compound  space group  system  functional  remark  result  lab value
La₆SbBi₅(010) surface  C2/m  20.8 Å film  r²SCAN  -  work function 3.58 eV  -
WSnS3Te  Imm2  -  vdW-DF2  -  theoretical band-gap energy 0.00 eV  -
Pd₂Al(001) surface  Pnma  11.7 Å film  HSE06  -  work function 4.39 eV  -
CdHg2Zn2Se5  I-4m2  (100) surface, 4.2 Å film  HISS  -  EA 3.60 eV  -
Ca₂Ir₄Ga₃Al  P-4m2  -  HSEsol  -  electronic density of states near the Fermi level (within about 0.4 eV) 0.296 states/eV per atom  -
Cu2Sb-type MnAlGe  P4/nmm  Si dopant on an Al site (Si_Al), 1 in 8  rev-vdW-DF2  -  electronic density of states near the Fermi level (within about 0.4 eV) 0.620 states/eV per atom; spin polarization near the Fermi level -25.24 %; total spin magnetic moment of the cell 15.82 Bohr magnetons; max. atomic spin moment ms 2.070 Bohr magnetons  -
GeSe₂  I-42d  -  HSE06  -  theoretical widest DOS gap near the Fermi level EF 2.650 eV; theoretical energy of the lowest unoccupied state relative to the highest occupied state 2.650 eV  GeSe2 (amorphous): optical gap = 2.2 eV (optical absorption)
Mg₁₀LaPd₂  P-1  neutral Mg-on-Pd antisite defect (Mg_Pd), 26-atom cell, from the pure elements  GAM  doubtful: it includes the strain energy of another functional's geometry  formation enthalpy 0.76 eV  -